Computed values

[r2SCAN] single He atom inserted into amorphous TaN, mean over cells (remark: not checked against measurements; one hop may have a higher saddle; an unconverged hop may be higher; the chain of hops may not join up in DFT; a learned potential made the glass): zero-point correction to the activation energy of permeation (from He gas) = 0.10 eV, zero-point energy correction to the activation energy for diffusion = 0.03 eV